Calculated properties

GaN(0001):F (3 F per 4 top Ga) + 1.0 HF nm⁻², cell area 1.05 nm²
functional: r2SCAN+rVV10
remark: the polar slab has an unscreened field
valence band edge of the top half of the slab, referenced to the vacuum level: -7.74 eV
lowest unoccupied eigenvalue of the upper half of the slab, aligned to the vacuum level: -5.23 eV

otherwise bare ZrN(100) slab with adsorbed ethanethiol, adsorbed as the whole molecule, 0.73 per square nanometre
functional: r2SCAN+rVV10
E_def,surf: 0.04 eV
deformation energy of the adsorbate: 0.04 eV
interaction energy of the deformed adsorbate and surface: -1.04 eV
Ec^nl contribution to E_ads: -0.34 eV

gas-phase ligand exchange Ni(CH2CHCH2)Cp + SiH2I2 → NiCpI + SiH2ICH2CHCH2
functional: r2SCAN-D4//ωB97X-D3(BJ)
remark: not checked against measurements; part of the path wasn't followed, so the barrier may be higher
enthalpy change at 298 K from the separated reactants to the singlet activated complex of step 1 of 2: 84.2 kJ/mol

AlAs (space group F-43m) doped with 6.8×10²⁰ cm⁻³ Ge occupying 3.12% of the As sublattice, periodic neutral impurities, r2SCAN lattice of the undoped host, spin-orbit coupling neglected
functional: HSE06 on r2SCAN geometries
remark: not checked against measurements
E_VBM − EF of the pure host at equal hole concentration with a homogeneous compensating background charge: 0.153 eV